Calculated properties

C₁₈H₁₆O₃ (P1̄, No. 2); r2SCAN+rVV10; electron band mass 11.00 m_0
RbKCuAs (P21/m); r2SCAN+rVV10; electron band mass 0.42 m_0
Ba₂AuInO₄ (P4/mmm, No. 123); DFT (r2SCAN); electron band mass 0.49 m_0
K2YGaCl6 (R3); r2SCAN+rVV10; electron band mass 1.40 m_0
CsCuPuS₃ (Cmcm, No. 63); r2SCAN+rVV10; electron band mass 7.60 m_0
TbAgCr₂O₈ (I4̄m2, No. 119); DFT (r2SCAN); electron band mass 1.60 m_0
strontium tantalum oxynitride (Cc, No. 9); DFT (r2SCAN); electron band mass 0.58 m_0
NaScGe₂Cl₈ (P1̄, No. 2); r2SCAN+rVV10; electron band mass 1.50 m_0
BiNbO4 (C2/c); DFT (r2SCAN); electron band mass 1.50 m_0
Li₃TbY₂Se₆ (C2/m, No. 12); DFT (r2SCAN); electron band mass 0.46 m_0
RbTl₂MoBr₈ (P2/m, No. 10); r2SCAN+U+rVV10; electron band mass 1.90 m_0
HfVF6 (Fm-3m); r2SCAN+U; electron band mass 1.30 m_0
Rb3VO3Se (R3c); r2SCAN+rVV10; electron band mass 12.00 m_0
ordered Hf₀.₅Zr₀.₅GeO₄ (I4̄m2, No. 119); DFT (r2SCAN); electron band mass 0.57 m_0
CsRbPtF₆ (P3̄1c, No. 163); DFT (r2SCAN); electron band mass 17.00 m_0
C₂H₁₀Li₂N₂O₈S₂ (C2/c, No. 15); r2SCAN+rVV10; electron band mass 0.97 m_0
LuUF₆ (Fm3̄m, No. 225); r2SCAN+U; electron band mass 0.63 m_0
Ca₂GeP₂ (Cmc2₁, No. 36); DFT (r2SCAN); electron band mass 0.34 m_0
barium pentafluoroaluminate (P2₁2₁2₁, No. 19); DFT (r2SCAN); electron band mass 0.50 m_0
C₁₂H₁₀Ho₂O₁₆ (P1̄, No. 2); r2SCAN+rVV10; electron band mass 6.00 m_0
K₃UNb₂O₉ (P3̄m1, No. 164); r2SCAN+U; electron band mass 1.20 m_0
AgGaSnSe₄ (I4̄, No. 82); r2SCAN+rVV10; electron band mass 0.19 m_0
Fr₂KGa₃F₁₂ (R3̄m, No. 166); DFT (r2SCAN); electron band mass 0.49 m_0
BaGeTeO6 (P312); DFT (r2SCAN); electron band mass 0.51 m_0
Li₃YNp₂Se₆ (C2/m, No. 12); DFT (r2SCAN); electron band mass 0.37 m_0
BaSr₂S₃ (Immm, No. 71); r2SCAN+rVV10; electron band mass 0.43 m_0
RBBF (R32, No. 155); DFT (r2SCAN); electron band mass 0.56 m_0
Tl₃AgS₂ (C2/m, No. 12); r2SCAN+rVV10; electron band mass 0.46 m_0
Y2Br2Cl (C2/m); r2SCAN+rVV10; electron band mass 1.80 m_0
FrZnF4 (I4/mcm); DFT (r2SCAN); electron band mass 2.20 m_0
IrH₂Cl₆ (C2/c, No. 15); r2SCAN+rVV10; electron band mass 17.00 m_0
Mo₄O₄(PO₄)₅ (Cc, No. 9); r2SCAN+U; electron band mass 22.00 m_0